stannite-type CZGeS, +4.5% shear strain between [001] and [100]
functional: PBEsol
computed smallest valence-to-conduction band gap at the same k-point: 0.412 eV
experimental value: unstrained Cu2ZnGeS4 (stannite, I-42m): band gap 2.25 eV (300 K, direct)

Rb2MgMnF6 (P4/mmm), +1.5% biaxial strain in the (001) plane, other dimensions held
functional: PBEsol+U
remark: not the ground state
magnetic moment: 0.5 Bohr magnetons per atom

Sc3Ag2In (P4/mmm)
functional: r2SCAN
bulk elastic modulus: 83 GPa

ScAgV2O7 (C2)
functional: r2SCAN
formation energy: -2.6 eV per atom

Ga3BN2Sb2 (Pm)
functional: HSE06+D3(BJ)
average volume per atom: 16 Å³/atom

Ga4Al4P5As3 (Pmm2), at 2 GPa
functional: r2SCAN
computed smallest valence-to-conduction band gap at the same k-point: 1.797 eV

TiNi5 (C2/m)
functional: LDA
remark: doubtful: it includes the strain energy of another functional's geometry
formation energy: -0.3 eV per atom

Sc4Si5Ge3 (Cm)
functional: revTPSS
DOS within ~0.4 eV of E_F: 0.400 states/eV per atom

V3Mo3Sn2 (R-3)
functional: r2SCAN
formation energy: -0.1 eV per atom

Ca2TaTiO6 (R3), on the lattice of Ca2TaPbO6
functional: PBEsol
remark: doubtful: the average over energy may be far from the value at the Fermi level itself, and can even change the other way
DOS within ~0.2 eV of E_F: 0.396 states/eV per atom

BaCaF2 (R-3m)
functional: MS-B86bl
average volume per atom: 28 Å³/atom

W3S2Se4 (P3m1)
functional: HSE06+D3(BJ)
computed smallest valence-to-conduction band gap at the same k-point: 1.213 eV

parkerite-type Pd3Bi2Se2, -0.75% uniaxial strain along [001]
functional: PBEsol
average volume per atom: 21 Å³/atom

Hf3InC (Cmcm)
functional: r2SCAN
DOS within ~0.2 eV of E_F: 0.490 states/eV per atom

NbAs (niobium monoarsenide) (I41md)
functional: HSE06
formation energy: -0.9 eV per atom

Cd5HgS4Se2 (P3m1)
functional: PBEsol
remark: doubtful: the gap is so narrow that the bands may be inverted
hole effective mass m_h* harmonically averaged over directions: 0.150 m_0